{"compound": "In6S4Se2Te3", "space_group": "Cm", "method": "HSE06+D3(BJ)", "calculated E_g [eV]": 0.5}